We ran rev-vdW-DF2 on a 2D sheet of TiZrHfS6 (Cm, no. 8) (2-layer slab) and found that its E_vac − E_CBM is 5.75 eV.

We ran OFR2 on Ti2Zr2Hf3N7 (C2/m, no. 12) (remark: doubtful: it includes the strain energy of another functional's geometry) and found that its ΔE_f is -1.96 eV/atom.

When substitutional silicon on the aluminum site (Si_{Al}) in AlZn2Au2 (P2/c, no. 13) (on 1 of 6 sublattice sites) is calculated with r2SCAN+SOC, the density of states N(E) averaged over approximately E_F ± 0.4 eV is 0.273 states/eV per atom.

When a neutral vacant gallium site (Va_{Ga}) (site 5 of 5) in ordered GaP0.8Sb0.2 (Cm, no. 8) (30-atom cell, chemical potentials of the pure elements) is calculated with DFT-r2SCAN, the defect formation energy is 4.23 eV.

When the (110) surface of W2MoGe3Si3 (I4mm) (9.2 Å film) is calculated with DFT-PBEsol, the surface energy is 2.16 J/m^2.

We ran GAM on a neutral Y vacancy in YHfNi2Al4 (Amm2) (32-atom cell) and found that its density of states N(E) averaged over approximately E_F ± 0.4 eV is 0.477 states/eV per atom.

We ran DFT-HSE06 on the (1 0 0) ordered Ga0.5Al0.5Sb surface (Pmn21, no. 31) (thickness t = 8.7 Å) and found that its E_vac − E_CBM is 3.69 eV.

When the (010) surface of SrYCuS3 (P21/m) (3.9 Å film) is calculated with DFT-r2SCAN, the E_vac − E_CBM is 2.67 eV.

We ran PET-OMat-S (machine-learned potential) on CoRu3WSi5 (P4mm, no. 99) and found that its polycrystalline shear modulus in the Voigt-Reuss-Hill approximation is 86.29 GPa, its VRH Young's modulus is 229.9 GPa, its second-order elastic constant C11 is 351.3 GPa, its second-order elastic constant C12 is 177.2 GPa, its second-order elastic constant C13 is 152.5 GPa and its second-order elastic constant C33 is 392.6 GPa.

When SnPdScLi (F-43m, no. 216) is calculated with DFT-r2SCAN, the volume is 17.1 Å³ per atom.

We ran DD-r2SCANH on Co substituting for Hf in cotunnite HfO2 (Pnma) (25% Co) (remark: doubtful: the cells may be in different spin or electronic states, so their differences needn't come from the stated change) and found that its theoretical maximum bandgap in the neighbourhood of the Fermi energy is 1.385 eV and its theoretical E_LUMO − E_HOMO is 1.353 eV. Measurements on undoped HfO2 (phase not stated) find a band gap of 5.8 eV.

We ran rVV10 on substitutional arsenic on the sulfur site (As_{S}) (site 5 of 5) in Sn4S5SeTe2 (Pm, no. 6) (on 1 of 10 sublattice sites) and found that its density of states N(E) averaged over approximately E_F ± 0.4 eV is 0.325 states/eV per atom.

When substitutional phosphorus on the silicon site (P_{Si}) in stishovite (silica) (on 1 of 8 sublattice sites) is calculated with SCAN+rVV10, the net magnetic moment of the simulation cell (spin only) is 0.998 μ_B and the largest atomic spin magnetic moment is 0.361 μ_B.

We ran r2SCAN+rVV10 on neutral gallium on the nickel site (Ga_{Ni}) (site 1 of 3) in Ga3Ni4Y2Si (P-4m2, no. 115) (30-atom supercell) and found that its density of states N(E) averaged over approximately E_F ± 0.4 eV is 0.537 states/eV per atom.

When the (0 1 0) Sn2Pb2SeTe3 surface (C2/m, no. 12) (thickness t = 8.9 Å) is calculated with DFT-HSE06, the ionisation energy is 4.71 eV.

We ran DFT-PBEsol on the (110) surface of ZrAu (P4/mmm) (10.7 Å film) and found that its work function is 3.89 eV.